First-principles data

VTiLiO4 (Imma); r²SCAN+U+rVV10; mass density 3.88 g/cm³; energy relative to competing phases 7 meV/atom
Ga2Ru2NaC (P4/mmm); DFT-r2SCAN; bulk modulus 133 GPa